First-principles data

Calculations on MgCu2SiS4 [Pmn21] (+1.5% biaxial strain in the (100) plane, other dimensions held) with HSE06 yield a mean distance to the closest neighbouring atom of 2.233 Å, a shortest Mg–neighbor distance in the first coordination shell of 2.452 Å and a maximum first-shell Mg–neighbour separation r<sub>max</sub> of 2.496 Å.